DFT results

r2SCAN predicts that CdCu$_2$GeSe$_2$S$_2$ in C2, no. 5 (at a temperature of 300 K) has a frequency at 50% cumulative lattice thermal conductivity for 100 nm grains of 37 cm⁻¹ and a frequency at 90% cumulative lattice thermal conductivity for 100 nm grains of 81 cm⁻¹.
r2SCAN predicts that orthorhombic NiMnSi has a Si rms displacement from equilibrium along a, ⟨u_a²⟩^(1/2), at 298 K of 0.069 Å, an rms displacement of Si along the b axis at 298 K of 0.066 Å and an rms thermal displacement of Si atoms parallel to c at 298 K of 0.067 Å.
r2SCAN+rVV10 predicts that MnRb$_2$Se$_2$ in Ibam, no. 72 (at a temperature of 300 K) has a median group velocity of heat-carrying phonons along the direction of lowest thermal conductivity of 0.97 km s⁻¹ and a median relaxation time τ of the heat carriers in the most thermally resistive direction of 5.4 ps.
r2SCAN+U gives Fe$_3$P$_2$O$_{10}$H$_2$ in P2$_1$/c, no. 14 (at a temperature of 600 K) a κ$_L$ along a of 2.2 W/m·K, a lattice thermal conductivity κ$_l$ in the b direction of 2.1 W/m·K and a LTC along the c-axis of 1.5 W/m·K.
r2SCAN gives Ag(BF4)F in C2/c an E$_{hull}$ of 9 meV atom⁻¹, an atomization energy per atom of 4.24 eV per atom and a volumetric mass density of 3.77 g/cm3.
r2SCAN + SOC gives Pt$_3$CaO$_6$ in Cmmm, no. 65 (remark: The undoped crystal's own electrons and holes change the coefficient by 10 μV/K or more up to 10¹⁸ per cm³ at 300 K, up to 10²⁰ at 600 K and up to 10²⁰ at 900 K, and the second set's often at heavier doping and lower temperature too. Those values hang on the gap, and on giving electrons and holes the same relaxation time. r2SCAN usually makes a gap too narrow. HSE06 gives these bands a gap of 1.02 eV) a σ$_c$/τ (undoped, 300 K) of 0.14 ×10¹⁸ per Ω m s, a σ$_c$/τ (undoped, 600 K) of 4.1 ×10¹⁸ per Ω m s and a σ$_c$/τ (undoped, 900 K) of 15 ×10¹⁸ per Ω m s.
r2SCAN+rVV10 and HSE06 gives MnK$_2$P$_2$S$_6$ in P2$_1$/c, no. 14 a static dielectric constant κ of 8.2.
HSE06 + SOC gives electron carriers in Ga$_2$Te$_2$Se in Cc, no. 9 a S (900 K, doping 1e+18 cm⁻³) of -672 uV/K, a S (900 K, doping 1e+19 cm⁻³) of -476 uV/K, a S (900 K, doping 1e+20 cm⁻³) of -295 uV/K and a S (900 K, doping 1e+21 cm⁻³) of -143 uV/K.